First-principles data

Within PBEsol, interstitial N at the dislocation whose line lies at 60° to its 1/2⟨110⟩ Burgers vector in Au [Fm-3m, No. 225] (Burgers vector 1/2⟨110⟩, line along ⟨110⟩, glide plane (111), one defect per 8.7 Å of line) is found to have a shortest bond length of N at the dislocation core of 2.09 Å, a Löwdin charge on N at the dislocation core of -0.99 e, a distance of the lowest-energy site from the dislocation core centre of 4.9 Å and a percentage excess in Voronoi volume at its preferred site in the pristine core of 3.1 %.
N_Si at a 60-degree perfect dislocation in Si [Fd-3m, No. 227] (Burgers vector 1/2⟨110⟩, line along ⟨110⟩, glide plane (111), core structure: glide set, with a 5/7 ring and its core atoms paired along the line, one defect per 15.4 Å of line) was studied in r2SCAN, where its nearest-neighbour distance of N in the bulk, charge state 0 equals 1.84 Å, its Lowdin charge of N, bulk defect in charge state 0 equals -0.86 e, its m_Hirshfeld(N) in the bulk, q = 0 equals 0.07 μB and its bulk defect relaxation volume (q = 0) equals -18.7 Å³.